Relaxed structures from a DFT study of CH3CCHC(CH2)O adsorbed on Ni/Si-terminated NiSi(010) (axes b < a < c)

They can include metastable forms and reference structures, such as a clean host or a free molecule. Learned potentials proposed many of the starting structures, and made any amorphous part.

A slab (C5H6Ni40OSi40), relaxed in rev-vdW-DF2 with the first 32 atoms held:
92
Lattice="11.2008 0 0 -5.6004 10.3126 0 0 0 22.5" pbc="T T F"
Ni 1.742 0.04 6
Ni 7.342 0.04 6
Si -0.473 0.931 6
Si 5.128 0.931 6
Ni 1.058 2.618 6
Ni 6.659 2.618 6
Si 3.273 3.509 6
Si 8.873 3.509 6
Ni 1.742 5.196 6
Ni 7.343 5.196 6
Si -0.473 6.087 6
Si 5.128 6.087 6
Ni 1.058 7.774 6
Ni 6.659 7.774 6
Si -2.328 8.666 6
Si 3.273 8.666 6
Si 2.328 1.647 7.682
Si 7.928 1.647 7.682
Ni -1.058 2.538 7.682
Ni 4.542 2.538 7.682
Si 0.473 4.225 7.682
Si 6.073 4.225 7.682
Ni -1.742 5.117 7.682
Ni 3.858 5.117 7.682
Si -3.273 6.803 7.682
Si 2.328 6.803 7.682
Ni -1.058 7.695 7.682
Ni 4.542 7.695 7.682
Si 0.473 9.382 7.682
Si 6.073 9.382 7.682
Ni -1.742 10.273 7.682
Ni 3.858 10.273 7.682
Si -0.437 0.908 9.323
Ni 6.619 2.622 9.341
Si 8.793 3.502 9.287
Si -0.405 6.125 9.281
Ni 6.63 7.783 9.349
Si -2.335 8.713 9.335
Ni 1.75 0.056 9.364
Ni 7.335 0.054 9.393
Si 5.104 0.927 9.372
Ni 1.085 2.622 9.381
Si 3.294 3.505 9.365
Ni 1.79 5.201 9.355
Ni 7.299 5.205 9.386
Si 5.106 6.074 9.379
Ni 1.088 7.807 9.366
Si 3.291 8.654 9.376
Ni -1.73 5.146 10.817
Ni -1.083 2.533 10.865
Si 0.382 4.268 10.935
Si 7.952 1.728 11.038
Si -3.226 6.855 10.959
Ni -1.072 7.732 10.951
Si 6.034 9.346 11.03
Ni 3.872 10.273 10.983
Si 2.308 1.615 11.097
Ni 4.509 2.519 11.076
Si 6.098 4.136 11.117
Ni 3.903 5.083 11.134
Si 2.356 6.764 11.051
Ni 4.524 7.635 11.123
Si 0.45 9.405 11.058
Ni -1.715 10.294 11.136
Ni 7.531 5.233 12.432
Ni 7.42 0.102 12.472
Ni 0.875 2.687 12.468
Ni 1.539 5.269 12.528
Ni 1.001 7.769 12.516
Ni 6.703 7.775 12.544
Ni 1.693 0.018 12.575
Si -0.439 0.872 12.635
Si 2.977 3.548 12.596
Si 9.062 3.556 12.646
Si 5.272 0.997 12.706
Si -0.611 6.078 12.657
Si -2.385 8.602 12.689
Si 3.15 8.627 12.659
Ni 6.868 2.708 12.825
Si 5.342 5.982 12.753
O 3.726 3.276 14.104
C 5.937 1.533 14.382
C 4.883 3.816 14.481
C 4.929 5.277 14.574
C 5.954 2.931 14.727
H 3.969 5.697 14.908
H 1.149 9.895 14.95
H 5.764 5.635 15.192
C 6.603 0.591 15.359
H 6.742 3.295 15.398
H 7.58 0.977 15.696
H 5.958 0.501 16.252

A slab (C5H6Ni40OSi40), relaxed in rev-vdW-DF2 with the first 32 atoms held:
92
Lattice="11.2008 0 0 -5.6004 10.3126 0 0 0 22.5" pbc="T T F"
Ni 1.742 0.04 6
Ni 7.342 0.04 6
Si -0.473 0.931 6
Si 5.128 0.931 6
Ni 1.058 2.618 6
Ni 6.659 2.618 6
Si 3.273 3.509 6
Si 8.873 3.509 6
Ni 1.742 5.196 6
Ni 7.343 5.196 6
Si -0.473 6.087 6
Si 5.128 6.087 6
Ni 1.058 7.774 6
Ni 6.659 7.774 6
Si -2.328 8.666 6
Si 3.273 8.666 6
Si 2.328 1.647 7.682
Si 7.928 1.647 7.682
Ni -1.058 2.538 7.682
Ni 4.542 2.538 7.682
Si 0.473 4.225 7.682
Si 6.073 4.225 7.682
Ni -1.742 5.117 7.682
Ni 3.858 5.117 7.682
Si -3.273 6.803 7.682
Si 2.328 6.803 7.682
Ni -1.058 7.695 7.682
Ni 4.542 7.695 7.682
Si 0.473 9.382 7.682
Si 6.073 9.382 7.682
Ni -1.742 10.273 7.682
Ni 3.858 10.273 7.682
Si 3.225 3.481 9.315
Ni 7.378 5.196 9.339
Si 5.2 6.104 9.277
Si 3.257 8.696 9.32
Ni 1.766 0.04 9.362
Ni 7.335 0.055 9.361
Si 5.128 0.918 9.366
Si -0.467 0.96 9.353
Ni 1.041 2.636 9.357
Ni 6.675 2.629 9.406
Si 8.897 3.508 9.375
Ni 1.71 5.204 9.375
Si -0.498 6.099 9.377
Ni 1.027 7.789 9.361
Ni 6.691 7.802 9.359
Si -2.295 8.661 9.385
Ni 3.861 5.119 10.819
Si 2.411 6.855 10.948
Ni 4.567 7.707 10.92
Si 2.374 1.641 11.006
Ni 4.531 2.535 10.99
Si 6.024 4.299 11.007
Si -3.287 6.763 11.035
Si 0.452 9.352 11.044
Si 6.064 9.396 11.021
Ni 3.893 10.287 11.004
Si 7.966 1.644 11.061
Ni -1.082 2.557 11.111
Si 0.472 4.211 11.091
Ni -1.713 5.101 11.09
Ni -1.712 10.243 11.093
Ni -1.12 7.668 11.169
Ni 7.386 0.035 12.543
Ni 1.758 0.063 12.522
Ni 6.605 2.696 12.469
Ni 1.899 5.273 12.473
Ni 1.204 7.833 12.524
Ni 1.146 2.637 12.559
Si 4.924 6.052 12.63
Ni 6.525 7.754 12.59
Si -0.351 0.917 12.658
Si 5.266 0.918 12.652
Si 3.281 3.501 12.659
Si 8.702 3.544 12.747
Ni 7.171 5.309 12.66
Si -0.242 6.117 12.651
Si 3.339 8.629 12.701
Si -2.474 8.563 12.806
O -0.929 5.952 14.185
C -3.344 7.625 14.195
C -2.114 5.388 14.478
C -3.263 6.18 14.511
C -2.052 3.909 14.611
H -1.07 3.57 14.965
H 7.107 5.778 15.11
H -4.081 9.502 15.055
H 8.332 3.489 15.214
C -3.945 8.444 15.326
H 6.271 8.044 15.631
H -3.283 8.394 16.211

A slab (C5H6Ni40OSi40), relaxed in rev-vdW-DF2 with the first 32 atoms held:
92
Lattice="11.2008 0 0 -5.6004 10.3126 0 0 0 22.5" pbc="T T F"
Ni 1.742 0.04 6
Ni 7.342 0.04 6
Si -0.473 0.931 6
Si 5.128 0.931 6
Ni 1.058 2.618 6
Ni 6.659 2.618 6
Si 3.273 3.509 6
Si 8.873 3.509 6
Ni 1.742 5.196 6
Ni 7.343 5.196 6
Si -0.473 6.087 6
Si 5.128 6.087 6
Ni 1.058 7.774 6
Ni 6.659 7.774 6
Si -2.328 8.666 6
Si 3.273 8.666 6
Si 2.328 1.647 7.682
Si 7.928 1.647 7.682
Ni -1.058 2.538 7.682
Ni 4.542 2.538 7.682
Si 0.473 4.225 7.682
Si 6.073 4.225 7.682
Ni -1.742 5.117 7.682
Ni 3.858 5.117 7.682
Si -3.273 6.803 7.682
Si 2.328 6.803 7.682
Ni -1.058 7.695 7.682
Ni 4.542 7.695 7.682
Si 0.473 9.382 7.682
Si 6.073 9.382 7.682
Ni -1.742 10.273 7.682
Ni 3.858 10.273 7.682
Si -0.444 0.955 9.313
Si -0.448 6.078 9.341
Si 5.152 6.053 9.33
Ni 1.055 7.798 9.338
Si -2.344 8.693 9.321
Si 3.216 8.676 9.287
Ni 1.757 0.061 9.353
Ni 7.324 0.067 9.359
Si 5.101 0.939 9.383
Ni 1.078 2.631 9.37
Ni 6.636 2.621 9.38
Si 3.279 3.493 9.382
Si 8.866 3.535 9.351
Ni 1.746 5.205 9.391
Ni 7.34 5.202 9.38
Ni 6.676 7.78 9.364
Ni -1.041 7.726 10.915
Ni 4.544 7.681 10.851
Ni 3.859 10.275 10.916
Si 7.973 1.649 11.015
Ni -1.07 2.541 10.98
Si 0.446 4.222 11.044
Si 6.006 4.203 11.034
Ni 3.825 5.125 11.043
Si -3.225 6.832 11.046
Si 6.024 9.408 10.975
Si 2.313 1.579 11.102
Ni -1.693 5.162 11.062
Si 2.332 6.862 11.056
Si 0.545 9.364 11.091
Ni -1.697 10.23 11.087
Ni 4.472 2.518 11.165
Ni 6.72 2.656 12.54
Ni 7.324 5.216 12.5
Ni 6.581 7.823 12.492
Si 5.326 0.905 12.618
Ni 0.956 2.609 12.57
Si 8.835 3.513 12.636
Ni 1.617 5.317 12.574
Si 5.184 6.075 12.632
Si 3.462 8.623 12.629
Ni -3.936 10.3 12.582
Ni 7.589 0.098 12.725
Si 10.7 0.83 12.688
Si 3.032 3.554 12.659
Ni 1.218 7.906 12.722
Si -2.401 8.545 12.748
Si -0.51 6.334 12.752
O 4.836 0.064 14.057
C -1.359 7.512 14.067
C -0.031 8.144 14.456
C 0.235 9.535 14.457
C 1.499 10.162 14.734
H -3.05 6.412 14.894
H 7.032 0.851 15.169
C -2.172 6.981 15.241
H 0.578 7.56 15.159
H 2.253 9.524 15.204
H -1.561 6.308 15.866
H -2.534 7.806 15.879
